AlTa3, (010) film, about 10 Å thick (on the ordered crystal's own axes) by DFT (PBEsol) → density of electronic states g(E) within roughly 0.2 eV on either side of the Fermi level 0.916 states/eV per atom
samarium vanadate, (101) film, about 9 Å thick by DFT (PBEsol) → work function 5.4 eV
W3Se2Te4 (space group P3m1, No. 156), N substitutional on Se (NSe) (site 2 of 2), 1 in 8 by BEEF-vdW (remark: doubtful: the moment doesn't fit the electron count, so bands are partly filled on this k-mesh) → computed E_LUMO − E_HOMO 0.000 eV
Ti6BP2 (space group P-62m, No. 189), neutral vacant Ti site (VTi) (12-fold site), 27-atom cell by r2SCAN+D3(BJ)-ATM → density of electronic states g(E) within roughly 0.4 eV on either side of the Fermi level 0.608 states/eV per atom
gallium arsenide(100) surface (space group P4_2/mnm, No. 136), 13.8 Å film by hybrid DFT (HSE06) → computed band gap E_g 1.6 eV; vs experiment: bulk GaAs (F-43m): band gap 1.42 eV (298 K, direct)
Sn4Pb4S2TeSe5 (space group Pm, No. 6) by DFT (r2SCAN) → computed band gap E_g 0.3 eV
InTlF3(110) surface (space group C2/m, No. 12), 4.2 Å film by vdW-DF3-opt1 (remark: doubtful: it includes the strain energy of another functional's geometry) → E_surf 0.3 J m-2
Al2AgTi (space group I-4m2, No. 119) by PBEsol+SOC (remark: without LO-TO splitting) → highest phonon wavenumber at q = 0 (without LO–TO splitting) 322 cm^-1
Zr7TaC4N4 (space group Pm), Hf substituting for Zr (site 3 of 7), 1 in 21 by HSEsol → density of electronic states g(E) within roughly 0.4 eV on either side of the Fermi level 0.235 states/eV per atom
Ti5C4O (space group Immm, No. 71) by PBEsol+DMFT → highest long-lived on-site d-electron moment in the paramagnetic (PM) phase 0.073 Bohr magnetons, largest equal-time local magnetic moment of any d shell 1.509 Bohr magnetons, m*/m_band 1.112
Sb2SeTe2 (space group P-1, No. 2), neutral Se on the Te site (SeTe) (site 3 of 3), 30-atom cell, from the pure elements by rev-vdW-DF2 (remark: doubtful: it includes the strain energy of another functional's geometry) → ΔE_f -0.4 eV
lanthanum platinum borocarbide(100) surface (space group I4/mmm, No. 139), 7.7 Å film by MVS → work function 3.9 eV
TaWVC3(11-20) surface (space group P3m1, No. 156), 6.1 Å film by DFT (r2SCAN) → E_surf 2.9 J m-2
TiS3 (space group Cmcm), sheet, 1 layer by revTPSS → computed direct gap E_g,dir 0.267 eV; vs experiment: bulk TiS3 (P21/m): band gap 1.3 eV
Ni2Zr2Ge3 (space group Cmcm), (110) surface, 7.6 Å film by DFT (PBEsol) → work function 3.7 eV
PtRu(11-20) surface (space group P-6m2, No. 187), 6.9 Å film by rMS-RPBEl → density of electronic states g(E) within roughly 0.2 eV on either side of the Fermi level 1.437 states/eV per atom
A15 RhCr3 (space group Pm-3n, No. 223), Y substitutional on Cr (YCr), 1 in 24 by MACE-MPA-0 (machine-learned potential) (remark: doubtful: the cells may differ in a second way, such as a distortion that only some of them made, so their differences needn't come from the stated change) → substitution energy 1.4 eV
Co11Pd3 (space group P3m1) by DFT-LDA → density of electronic states g(E) within roughly 0.4 eV on either side of the Fermi level 1.017 states/eV per atom, near-E_F spin polarization -46.81 %, maximum spin magnetic moment on a single atom 1.732 Bohr magnetons
4H-niobium diselenide, Si substitutional on Se (SiSe) (site 4 of 4), 3.12% Si by rVV10 (remark: doubtful: the cells may differ in a second way, such as a distortion that only some of them made, so their differences needn't come from the stated change) → density of electronic states g(E) within roughly 0.4 eV on either side of the Fermi level 0.689 states/eV per atom
InAl2NP2 (space group Imm2), (100) surface, 5.6 Å film by DFT (PBEsol) → electron affinity 4.6 eV
AlPd3La2Si4 (space group P-4m2, No. 115), neutral vacant Si site (VSi) (site 1 of 3), 40-atom cell by r2SCAN+SOC → density of electronic states g(E) within roughly 0.4 eV on either side of the Fermi level 0.358 states/eV per atom
Al4YSr (space group F-43m, No. 216), neutral vacant Al site (VAl), 24-atom cell, from the pure elements by DFT (PBEsol) → ΔE_f 1.8 eV
Al4Cu2Ir (space group Cmmm, No. 65), neutral Cu on the Al site (CuAl) (12-fold site), 28-atom cell by HSEsol → density of electronic states g(E) within roughly 0.4 eV on either side of the Fermi level 0.202 states/eV per atom
IrCr3Hf2 (space group P6_3/mmc, No. 194) by DFT-LDA → density of electronic states g(E) within roughly 0.4 eV on either side of the Fermi level 0.914 states/eV per atom
Ga8PtNiIr2Sr4 (space group Cm, No. 8) by DFT-LDA (remark: doubtful: it includes the strain energy of another functional's geometry) → enthalpy of formation -0.6 eV atom⁻¹
calcite-type titanium borate by hybrid DFT (HSE06) → maximum spin magnetic moment on a single atom 0.911 Bohr magnetons
SrCaAg4Ge2S8 (space group P222) by HSEsol → median of the optical transition energies 6.351 eV
Pd3S2(10-11) surface (space group R32, No. 155), 17.5 Å film by DFT (PBEsol) → E_surf 0.7 J m-2
MnK2GeF6 (space group R-3, No. 148) by CAM-B3LYP → computed maximum bandgap in the neighbourhood of the Fermi energy 7.185 eV, computed E_LUMO − E_HOMO 7.185 eV, maximum spin magnetic moment on a single atom 4.431 Bohr magnetons
Al2Ca3Si2(010) surface (space group Immm, No. 71), 11.1 Å film by DFT (r2SCAN) → average nearest-neighbour interatomic distance 2.736 Å, extent of the slab's atomic coordinates along the surface normal 9.569 Å, shortest interatomic distance 2.439 Å
BaPt2AsSb (space group P21/m) by DFT (PBEsol) → enthalpy of formation -0.8 eV atom⁻¹
Al3PAs2 (space group C2) by MACE-MPA-0 (machine-learned potential) → enthalpy of formation -0.5 eV atom⁻¹